Computed values

Ga3OsU2 [P6_3/mmc] / the learned potential PET-OMATPES, at its own relaxed structure and not DFT's / MLIP-relaxed volume 18.59 Å3/atom / MLIP formation energy (MLIP-relaxed structures) -0.415 eV per atom / ΔE_MLIP vs. competing phases (all phases MLIP-relaxed) -54 meV/atom
Al2TeS4 [C2/m] / the learned potential PET-MAD, at its own relaxed structure and not DFT's / MLIP-relaxed volume 26.87 Å3/atom / MLIP formation energy (MLIP-relaxed structures) -0.801 eV per atom / ΔE_MLIP vs. competing phases (all phases MLIP-relaxed) 88 meV/atom
h-N3W2 / the learned potential PET-MAD, at its own relaxed structure and not DFT's / MLIP-relaxed volume 11.86 Å3/atom / MLIP formation energy (MLIP-relaxed structures) -0.186 eV per atom / ΔE_MLIP vs. competing phases (all phases MLIP-relaxed) 303 meV/atom
Pd5AgSi3 [Amm2] / the learned potential PET-MAD, at its own relaxed structure and not DFT's / MLIP-relaxed volume 14.53 Å3/atom / MLIP formation energy (MLIP-relaxed structures) -0.554 eV per atom / ΔE_MLIP vs. competing phases (all phases MLIP-relaxed) 21 meV/atom